At the PBEsol level, La4Mn3O12 [I4/m, No. 87] shows a magnetic moment per atom of 0.16 μB/atom. At the r2SCAN level, BaUO3 [Pnma, No. 62] shows a magnetic moment per atom of 0.40 μB/atom. According to r2SCAN, CuSnO3 [Cc, No. 9] has a magnetic moment per atom of 0.00 μB/atom. According to r2SCAN, Ca4N3 [Fd-3m, No. 227] has a magnetic moment per atom of 0.14 μB/atom. According to r2SCAN, Na2SnTaN3 [P63mc, No. 186] has a magnetic moment per atom of 0.00 μB/atom. According to r²SCAN+U, K3CrO4 [I-42m] (remark: the magnetic order is undecided) has a magnetic moment per atom of 0.00 μB/atom. At the r²SCAN+rVV10 level, TlCu2I3 [Cmcm, No. 63] shows a magnetic moment per atom of 0.00 μB/atom. According to r²SCAN+U, FeGeF6 [P-1, No. 2] has a magnetic moment per atom of 0.00 μB/atom. At the r²SCAN+U level, CdNi4Mn7F24 [P2] shows a magnetic moment per atom of 0.00 μB/atom. According to r²SCAN+rVV10, Ag4BaS3 [P4/mmm, No. 123] has a magnetic moment per atom of 0.00 μB/atom. According to PBE, Hf2RuAl3 [R-3m, No. 166] has a magnetic moment per atom of 0.00 μB/atom. According to PBE, Cs2CrBr4 [Cmce] has a magnetic moment per atom of 0.57 μB/atom. At the r2SCAN level, RuB [I41md, No. 109] shows a magnetic moment per atom of 0.00 μB/atom. According to r²SCAN+rVV10, In2ZrBr6 [P21/c] has a magnetic moment per atom of 0.00 μB/atom. At the r²SCAN+rVV10 level, ThIrBr [P-3m1, No. 164] shows a magnetic moment per atom of 0.00 μB/atom. At the r2SCAN level, FeCoIr2 [P4/mmm, No. 123] shows a magnetic moment per atom of 0.00 μB/atom.